Simulation summary

With vdW-DF-cx, we obtain for N-site C in BaPdN (space group No. 131) (1/8 substitution) an electronic density of states near the Fermi level (within about 0.4 eV) of 0.417 states/eV per atom. Calculations on Rh₄LiSn₇ (space group No. 1) (middle impurity pair) with PBEsol yield an electronic density of states near the Fermi level (within about 0.4 eV) of 0.445 states/eV per atom. Calculations on FeTlO₃ (space group No. 148) with PBEsol+SOC (remark: not the ground state) yield an electronic density of states near the Fermi level (within about 0.4 eV) of 0.395 states/eV per atom, a largest on-site spin moment of 2.019 μB and a highest atom-resolved orbital moment mL in absolute value of 0.004 μB. With SOGGA11, we obtain for In-site Cd (site 2 of 2) in Ti₁₂AgIn₃ (space group No. 123) (1/6 substitution) an electronic density of states near the Fermi level (within about 0.4 eV) of 1.392 states/eV per atom.